Simulation summary

InMo4Se8 (space group F-43m) by r2SCAN shifted to the HSE06 gap => static refractive index n(0) 3.46, ion-clamped dielectric constant 12.0, optical constant n at 589 nm 4.05, direct absorption onset at α = 1 μm⁻¹ 0.98 eV, calculated absorption onset energy minus bandgap 0.02 eV, direct absorption onset at α = 10 μm⁻¹ 2.11 eV
Na2PdF6 (space group #150) by r2SCAN shifted to the HSE06 gap => static refractive index n(0) 1.57, ion-clamped dielectric constant 2.46, optical constant n at 589 nm 1.59, double refraction at long wavelengths 0.023, optical birefringence at 589 nm 0.025, Abbe number (νd) 31
Li2Ba2BiP (space group P-6m2) by r2SCAN shifted to the HSE06 gap + spin-orbit coupling => static refractive index n(0) 2.99, ion-clamped dielectric constant 8.92, optical constant n at 589 nm 3.65, double refraction at long wavelengths 0.208, optical birefringence at 589 nm 0.488, direct absorption onset at α = 1 μm⁻¹ 1.13 eV
Ac2CuO4 (space group #139) by r2SCAN shifted to the HSE06 gap => static refractive index n(0) 2.16, ion-clamped dielectric constant 4.67, optical constant n at 589 nm 2.25, double refraction at long wavelengths 0.241, optical birefringence at 589 nm 0.332, Abbe number (νd) 15
KZn2UCl8 (space group R-3) by r2SCAN+U shifted to the HSE06 gap => static refractive index n(0) 1.74, ion-clamped dielectric constant 3.04, optical constant n at 589 nm 1.78, double refraction at long wavelengths 0.016, optical birefringence at 589 nm 0.019, Abbe number (νd) 23
RbNaPtF6 (space group #149) by r2SCAN shifted to the HSE06 gap + spin-orbit coupling => static refractive index n(0) 1.47, ion-clamped dielectric constant 2.15, optical constant n at 589 nm 1.48, double refraction at long wavelengths 0.009, optical birefringence at 589 nm 0.010, Abbe number (νd) 54
MgVO2 (space group #227) by r2SCAN+U shifted to the HSE06 gap => static refractive index n(0) 1.99, ion-clamped dielectric constant 3.98, optical constant n at 589 nm 2.04, Abbe number (νd) 27, direct absorption onset at α = 1 μm⁻¹ 3.92 eV, calculated absorption onset energy minus bandgap 0.89 eV
C6H5CuOS (space group #19) by r2SCAN+rVV10 shifted to the HSE06 gap => static refractive index n(0) 2.00, ion-clamped dielectric constant 4.02, optical constant n at 589 nm 2.09, double refraction at long wavelengths 0.213, optical birefringence at 589 nm 0.241, direct absorption onset at α = 1 μm⁻¹ 2.98 eV
Rb2GeO2S (space group #2) by r2SCAN shifted to the HSE06 gap => static refractive index n(0) 1.74, ion-clamped dielectric constant 3.03, optical constant n at 589 nm 1.78, double refraction at long wavelengths 0.144, optical birefringence at 589 nm 0.161, Abbe number (νd) 31
Na4USe5 (space group #87) by r2SCAN shifted to the HSE06 gap + spin-orbit coupling => static refractive index n(0) 2.64, ion-clamped dielectric constant 6.95, optical constant n at 589 nm 2.73, double refraction at long wavelengths 0.117, optical birefringence at 589 nm 1.279, direct absorption onset at α = 1 μm⁻¹ 1.48 eV
Fr2AmF8 (space group #139) by r2SCAN shifted to the HSE06 gap => static refractive index n(0) 1.63, ion-clamped dielectric constant 2.65, optical constant n at 589 nm 1.73, double refraction at long wavelengths 0.013, optical birefringence at 589 nm 0.032, direct absorption onset at α = 1 μm⁻¹ 2.59 eV
Cd2Ge7O16 (space group #117) by r2SCAN shifted to the HSE06 gap => static refractive index n(0) 1.82, ion-clamped dielectric constant 3.31, optical constant n at 589 nm 1.85, double refraction at long wavelengths 0.001, optical birefringence at 589 nm 0.002, Abbe number (νd) 44
RbPbPmCl6 (space group #163) by r2SCAN+rVV10 shifted to the HSE06 gap => static refractive index n(0) 1.75, ion-clamped dielectric constant 3.05, optical constant n at 589 nm 1.78, double refraction at long wavelengths 0.045, optical birefringence at 589 nm 0.051, Abbe number (νd) 29
TlTiHF6 (space group #1) by r2SCAN shifted to the HSE06 gap => static refractive index n(0) 1.64, ion-clamped dielectric constant 2.68, optical constant n at 589 nm 1.66, double refraction at long wavelengths 0.070, optical birefringence at 589 nm 0.075, Abbe number (νd) 37
Cs2IrO2F4 (space group C2/m) by r2SCAN shifted to the HSE06 gap => static refractive index n(0) 1.85, ion-clamped dielectric constant 3.41, optical constant n at 589 nm 1.96, double refraction at long wavelengths 0.560, optical birefringence at 589 nm 0.773, direct absorption onset at α = 1 μm⁻¹ 1.83 eV
SrSeO3 (space group #62) by r2SCAN shifted to the HSE06 gap => static refractive index n(0) 1.83, ion-clamped dielectric constant 3.36, optical constant n at 589 nm 1.86, double refraction at long wavelengths 0.071, optical birefringence at 589 nm 0.077, Abbe number (νd) 39
Li2BaPa2O7 (space group #139) by r2SCAN shifted to the HSE06 gap + spin-orbit coupling => static refractive index n(0) 1.92, ion-clamped dielectric constant 3.69, optical constant n at 589 nm 1.96, double refraction at long wavelengths 0.046, optical birefringence at 589 nm 0.048, Abbe number (νd) 38
CaTe2O5 (space group #14) by r2SCAN shifted to the HSE06 gap => static refractive index n(0) 1.91, ion-clamped dielectric constant 3.66, optical constant n at 589 nm 1.96, double refraction at long wavelengths 0.113, optical birefringence at 589 nm 0.126, Abbe number (νd) 28
Ca2ScSbO6 (space group P21/m) by r2SCAN shifted to the HSE06 gap => static refractive index n(0) 1.91, ion-clamped dielectric constant 3.66, optical constant n at 589 nm 1.95, double refraction at long wavelengths 0.019, optical birefringence at 589 nm 0.020, Abbe number (νd) 41
ZnMn3O10 (space group #2) by r2SCAN+U+rVV10 shifted to the HSE06 gap => static refractive index n(0) 2.05, ion-clamped dielectric constant 4.19, optical constant n at 589 nm 2.13, double refraction at long wavelengths 0.343, optical birefringence at 589 nm 0.385, Abbe number (νd) 17
BiSCl (space group #62) by r2SCAN shifted to the HSE06 gap + spin-orbit coupling => static refractive index n(0) 2.75, ion-clamped dielectric constant 7.58, optical constant n at 589 nm 3.19, double refraction at long wavelengths 0.122, optical birefringence at 589 nm 0.220, direct absorption onset at α = 1 μm⁻¹ 2.14 eV
Fe3(PO4)2(OH)2 (space group P21/c) by r2SCAN+U shifted to the HSE06 gap => static refractive index n(0) 1.91, ion-clamped dielectric constant 3.64, optical constant n at 589 nm 1.67, double refraction at long wavelengths 0.118, optical birefringence at 589 nm 0.432, direct absorption onset at α = 1 μm⁻¹ 1.83 eV [observed: refractive index 1.81 (barbosalite, at 589 nm, mean index, natural mineral, minor Mn)]
Sc2NiPdSb2 (space group Pm) by r2SCAN shifted to the HSE06 gap => static refractive index n(0) 4.06, ion-clamped dielectric constant 16.5, optical constant n at 589 nm 4.58, double refraction at long wavelengths 0.017, optical birefringence at 589 nm 0.061, direct absorption onset at α = 1 μm⁻¹ 1.24 eV
C4H4AgN3O2 (space group #29) by r2SCAN+rVV10 shifted to the HSE06 gap => static refractive index n(0) 1.75, ion-clamped dielectric constant 3.06, optical constant n at 589 nm 1.78, double refraction at long wavelengths 0.215, optical birefringence at 589 nm 0.231, Abbe number (νd) 39